First-principles data

Within DFT (r2SCAN), substitutional Au on the Cu site (next to 2 Al, 8 Cu and 2 Ni) in AlCu₆Ni (P4/mmm) (1 in every 24 substituted) is found to have an a-axis lattice constant of 3.639 Å, a c of 7.113 Å, an average bond length at the dopant site (12 nearest neighbors) of 2.612 Å and a relative change in mean atomic volume of 1.825 %. A neutral Au vacancy in YAuBi2 (C2/m) (32-atom cell, from the pure elements) was studied in PET-MAD-S 1.6 (machine-learned potential), where its E_form equals 0.25 eV. A (10-10) film of LuAgSn (about 8 Å thick) was studied in BEEF-vdW, where its D(E) averaged from about 0.2 eV below to about 0.2 eV above EF equals 0.640 states/eV per atom. Within DFT (r2SCAN), substitutional As on the O site (site 1 of 4) in Sn₂Sr₃O₇ (Cmcm) (1 in every 28 substituted) is found to have a substitution energy of 7.40 eV. Hf substituting for Y in Y2ScTe2 (P4/mbm) (1 in 12) was studied in hybrid DFT (HSE06), where its substitution energy equals 1.61 eV. Within hybrid DFT (HSE06), a neutral P vacancy (next to 3 Al and 1 In) in In3Al3P2Sb4 (P1) (24-atom cell, from the pure elements) (remark: doubtful: it includes the strain energy of another functional's geometry) is found to have an E_form of 3.29 eV. Co2Cu2Al3 (Cm) was studied in DFT (r2SCAN), where its D(E) averaged from about 0.4 eV below to about 0.4 eV above EF equals 0.431 states/eV per atom, its spin polarization ratio near the Fermi energy equals -37.40 % and its largest on-site spin moment equals 1.418 Bohr magnetons. Al₃Mn₄Ta (P4/mmm) was studied in hybrid DFT (HSE06), where its theoretical energy band gap equals 0.00 eV. Within r2SCAN+rVV10, NbW3Co4Ge4 (Pm) is found to have a formation energy from the elements of -0.07 eV/atom. Within hybrid DFT (HSE06), a neutral Sb-on-In antisite defect in ordered In₀.₅Al₀.₅As₀.₂₅Sb₀.₇₅ (P4̄m2) (32-site supercell) (remark: doubtful) is found to have a net spin magnetization integrated over the cell of 0.250 Bohr magnetons and a largest on-site spin moment of 0.038 Bohr magnetons. ordered Mg₀.₂₅Cd₀.₇₅S₀.₂₅Te₀.₇₅(112̄0) (P3m1) (film 4.5 angstroms in thickness) was studied in hybrid DFT (HSE06), where its average nearest-neighbor distance equals 2.623 Å, its film thickness measured between the outermost atomic centers equals 2.986 Å and its shortest interatomic distance equals 2.368 Å. A neutral Se vacancy (site 1 of 3) in a sheet of Pt₃Hf₂S₇Se₃ (pure-element reservoirs, 30-atom supercell) was studied in DFT-PBEsol, where its E_form equals 2.64 eV.